We ran DFT (LDA) on silicon disulfide in Pa$\bar{3}$ and found that its total-energy difference E − E_C2/m is 227.8 meV atom⁻¹.

We ran r²SCAN+rVV10 on SbSe$_{2}$ in P$\bar{3}$m1 (remark: doubtful: it includes the strain energy of another functional's geometry) and found that its total-energy difference E − E_C2/m is 54.58 meV atom⁻¹.

We ran rSCAN on barium bismuthate in Fm$\bar{3}$m (remark: doubtful: it includes the strain energy of another functional's geometry) and found that its total-energy difference E − E_C2/m is 25.05 meV atom⁻¹.

We ran WC on CuS in P63mc (remark: doubtful: it includes the strain energy of another functional's geometry) and found that its total-energy difference E − E_C2/m is -44.28 meV atom⁻¹.

We ran SevenNet-l3i5 (machine-learned potential) on SrHOCl in P3m1 and found that its total-energy difference E − E_C2/m is 19.10 meV atom⁻¹.

We ran AM05+SOC on NiPdFe in P$\bar{6}$m2 (remark: doubtful: it includes the strain energy of another functional's geometry) and found that its total-energy difference E − E_C2/m is 52.42 meV atom⁻¹.

When scandium oxide in R$\bar{3}$c is calculated with rigid-ion Morse (force field), the total-energy difference E − E_C2/m is -85.28 meV atom⁻¹.

We ran hybrid DFT (HSE06) on CoGe in F-43m (remark: doubtful: it includes the strain energy of another functional's geometry) and found that its total-energy difference E − E_C2/m is 826.1 meV atom⁻¹.

We ran r²SCAN+D3(BJ) on SiO2 in I41/amd (remark: doubtful: it includes the strain energy of another functional's geometry) and found that its total-energy difference E − E_C2/m is 25.88 meV atom⁻¹.

We ran HSE06+D3(BJ) on oxygen in Cmme (remark: doubtful: it relaxed to a cell whose proportions differ from the given one's by over 8%) and found that its total-energy difference E − E_C2/m is 402.9 meV atom⁻¹.

When SnPdSe$_{4}$ in C2/m (initial space group P$\bar{1}$) is calculated with MACE-MPA-0 (machine-learned potential) (remark: doubtful: it includes the strain energy of another functional's geometry), the total-energy difference E − E_C2/m is -0.01 meV atom⁻¹.